Simulation summary

vapor-phase HCOOH addition to WO2Cl2 producing WO(HCOO)(OH)Cl2; PBE0-D3(BJ)//ωB97X-D3(BJ) (remark: not checked against measurements); reaction enthalpy at 298 K: -43.7 kJ/mol
beta-Ga2O3, gold atom occupying a gallium lattice site, charge +1, spin 1/2, on the Ga site with 6 O at a mean 2.00 Å, about C1 symmetry, nucleus: O with 3 Ga at 1.92 to 2.15 Å and 1 Au at 2.03 Å, 2.03 Å from the atom with the most spin; PBEsol on HSE06 geometries; isotropic ¹⁷O hyperfine coupling a: -12.8 MHz; axial ¹⁷O hyperfine coupling b (A∥ = a + 2b): -5.31 MHz; quadrupole coupling eQVzz/h of ¹⁷O: -5.46 MHz; net spin on the atom (in its Voronoi cell): 0.029 electrons
monoclinic ZrO2 (P21/c), Ir on Zr's site, charge +1, spin 1, about C1 symmetry, nucleus: O with 1 Ir at 1.98 Å and 3 Zr at 2.22 to 2.39 Å, 1.98 Å from the atom with the most spin; r2SCAN on HSE06 geometries (remark: the ground state is unsure; in a test radical the isotropic part was over 25% off the all-electron value); isotropic ¹⁷O hyperfine coupling a: -11.4 MHz; axial ¹⁷O hyperfine coupling b (A∥ = a + 2b): 6.38 MHz
bare TiO2 anatase (101) surface, surface Ti atom (bonded to 5 O, and to O of the adsorbate; 0.6 Å below the adsorbate-free surface's top heavy atom) beside intact adsorbed AlMe2(OiPr), areal coverage of 0.86 per square nanometer; r2SCAN on r2SCAN+rVV10 geometries; Bader charge of Ti (ground state): 2.32 e
alpha-quartz SiO2 (P3221), interstitial lithium atom neighboring a magnesium atom occupying a silicon lattice site, charge 0, spin 1/2, about C1 symmetry, nucleus: O with 1 Si at 1.67 Å and 1 Mg at 1.99 Å, with the most spin; r2SCAN on HSE06 geometries (remark: in a test radical the isotropic part was over 25% off the all-electron value); isotropic ¹⁷O hyperfine coupling a: -84.5 MHz; axial ¹⁷O hyperfine coupling b (A∥ = a + 2b): -115 MHz
Al(dmap)(CH3)2 adsorbed on Al-terminated Ni2Al3(10-11), dmap: 1-dimethylamino-2-propoxide; rev-vdW-DF2; shortest bond from adsorbate Al to surface Al: 3.13 Å; shortest bond from adsorbate O to surface Al: 1.91 Å; longest Al-C bond length within the adsorbate: 1.99 Å; longest C-C bond length within the adsorbate: 1.54 Å; Al-O bond length within the adsorbate: 1.90 Å; C-O bond length within the adsorbate: 1.46 Å
dissociation of adsorbed SiH2I2 into adsorbed SiH2I and I on the Si/Ti-terminated Ti5Si3(0001) surface; r2SCAN+rVV10//rev-vdW-DF2 (remark: not checked against measurements; run without spin, with rev-vdW-DF2's change with spin added; the program warned about an electronic state; an adsorbate has partly split); reaction energy (each species adsorbed separately): -1.91 eV
GaEt3 adsorbed on hydroxylated monoclinic HfO2(001), with 7.6 bridging OH per nm², coverage 0.95 × 10¹⁴ cm⁻², molecular state; RPBE-D3//r2SCAN+rVV10 (remark: not checked against measurements); adsorption energy (negative if bound): -1.07 eV